[HSE06] KNd(SO4)2·H2O (space group P21/c) (remark: 4f levels left out): calculated direct gap Eg^dir = 7.53 eV
[r2SCAN] Y4COS2 (space group P2/m): nearest-neighbour Y–C distance = 2.46 angstrom, nearest-neighbour Y–O distance = 2.51 angstrom, nearest-neighbour Y–S distance = 2.75 angstrom
[r2SCAN] K2Mg(CO3)2 (space group R-3m): nearest-neighbour C–O distance = 1.29 angstrom, nearest-neighbour Mg–O distance = 2.09 angstrom, nearest-neighbour K–O distance = 2.73 angstrom
[r2SCAN+rVV10] Y2NBrCl2 (space group C2/m, #12): CBM effective mass = 2.00 mₑ
[r2SCAN] PrCo(CN)6 (space group P6_3/mmc, #194): mean atoms-in-molecules (AIM) charge on Pr = 2.37 e, mean atoms-in-molecules (AIM) charge on Co = 1.02 e, mean atoms-in-molecules (AIM) charge on C = 0.94 e, mean atoms-in-molecules (AIM) charge on N = -1.51 e
[r2SCAN+rVV10] Li3DyHo2Te6 (space group C2/m, #12): energy spacing of the two uppermost valence bands = 0.00 eV
[r2SCAN+U shifted to the HSE06 gap] CuMg14CoO16 (space group Pmmm, #47): na(589 nm) = 1.93, refractive index nb at 589 nm = 1.70, c-axis refractive index at 589 nm = 1.82
[r2SCAN] Y3Mg3Pd2Cu (space group P-62m, #189): ε″ (interband, 3 eV) = 8.9, ε″ (interband, 5 eV) = 4.6